Calculated properties

compound & symmetry & system & theory & remark & result \\
\hline
SnPtS$_{4}$ & P3m1 & (1,1) superlattice & DFT-LDA & - & atomic volume 19.6 Å³ per atom \\
ordered Si$_{0.1}$Ge$_{0.9}$ & I$\bar{4}$m2 & +1.6% uniaxial strain parallel to [110] & PET-OMAD-S (machine-learned potential) & - & atomic volume 22.6 Å³ per atom \\
Pb$_{4}$S$_{2}$SeTe & P4mm & - & MS-PBEl & - & atomic volume 30.1 Å³ per atom \\
Y$_{2}$PtCu & P4/mmm & - & HSE06 hybrid DFT & - & elastic constant C$_{13}$ 66.39 GPa; elastic constant C$_{33}$ 144.1 GPa; elastic constant C$_{44}$ 39.85 GPa; ν$_{H}$ 0.316; longitudinal sound speed in the polycrystalline material 4.089 km/s; v$_{t}$ (polycrystal) 2.120 km/s \\
hexagonal Gd$_{2}$O$_{3}$ & - & - & DD-r2SCANH & - & magnetization M 2.80 μB per atom \\
TaNbCo3Cu & R3m & +3% biaxial strain in the (0001) plane, other dimensions held & DFT (PBEsol) & - & density of states within about 0.2 eV of the Fermi energy 1.199 states/eV per atom; E$_{strain}$ 37.22 meV/atom; average in-plane stress (tensile positive) 14.79 GPa \\
Cu3AsS2Se2 & C2 & - & MS1 & - & density of states within about 0.2 eV of the Fermi energy 0.161 states/eV per atom \\
BeS & P4$_{2}$/mnm & -0.5% uniaxial strain parallel to [001] & DFT (PBEsol) & - & atomic volume 14.8 Å³ per atom \\
Pb$_{6}$SiO$_{8}$ & F$\bar{4}$3m & using the Sn$_{6}$SiO$_{8}$ cell parameters & DFT (PBEsol) & - & computed minimum vertical band gap 2.051 eV \\
B2NP & Pmc21 & -2.4% biaxial strain in the (100) plane & PET-OMAD-S (machine-learned potential) & - & E$_{strain}$ 20.65 meV/atom; average in-plane stress (tensile positive) -16.72 GPa \\
SrCaPt$_{2}$Ga$_{2}$ & P$\bar{3}$m1 & - & r2SCAN meta-GGA & - & atomic volume 22.4 Å³ per atom \\
Nb5Pt & Cmmm & - & DFT (PBEsol) & - & density of states within about 0.2 eV of the Fermi energy 0.780 states/eV per atom; isotropic shear modulus μ (Hill approximation) 75.54 GPa; E$_{Hill}$ 202.0 GPa; ν$_{H}$ 0.337; longitudinal sound speed in the polycrystalline material 5.350 km/s; v$_{t}$ (polycrystal) 2.651 km/s \\
Ba$_{3}$PtAu$_{2}$Sb$_{3}$ & R32 & - & HSE06 hybrid DFT & - & lowest zone-center optical phonon frequency (negative if imaginary) 49.53 1/cm \\
ordered PtS$_{1.5}$Te$_{0.5}$ & P3m1 & under biaxial strain of -1.5% in the (0001) plane & HSE06+D3(BJ) & doubtful: it relaxed to a cell whose proportions differ from the given one's by over 8% & computed band gap 0.00 eV \\
Ta8CoSi3 & P422 & - & SevenNet-l3i5 (machine-learned potential) & - & ΔH$_{f}$ -0.49 eV per atom \\
CuPSe & Pmn2$_{1}$ & - & HSE06 hybrid DFT & without LO-TO splitting & highest phonon wavenumber at q = 0 (without LO–TO splitting) 416 1/cm \\
stannite-type CuZn$_{2}$InS$_{4}$ & - & - & DFT (PBEsol) & - & ΔH$_{f}$ -0.67 eV per atom \\
InGa2AlSb4 & P3m1 & - & DFT (PBEsol) & doubtful & κ$_{ph}$ ∥ c at 300 K 8.898 W/m-K \\
NbIrPb & F-43m & - & MACE-MPA-0 (machine-learned potential) & - & atomic volume 21.3 Å³ per atom \\
Tl$_{2}$Ga$_{2}$AlAs$_{5}$ & R3m & using the Tl$_{2}$Ga$_{2}$AlSb$_{5}$ cell parameters & HSE06 hybrid DFT & - & density of states within about 0.2 eV of the Fermi energy 0.047 states/eV per atom \\
Pd$_{2}$CuGa & P4/mmm & - & r2SCAN meta-GGA & - & atomic volume 13.7 Å³ per atom \\
La$_{3}$InS & Pm$\bar{3}$m & - & DFT (PBEsol) & without LO-TO splitting & highest phonon wavenumber at q = 0 (without LO–TO splitting) 366 1/cm \\
W$_{2}$AlGaS$_{8}$ & Cm & - & r2SCAN meta-GGA & - & lowest zone-center optical phonon frequency (negative if imaginary) 84.28 1/cm \\
NaIF & I4/mmm & - & HSE06 hybrid DFT & - & atomic volume 24.5 Å³ per atom \\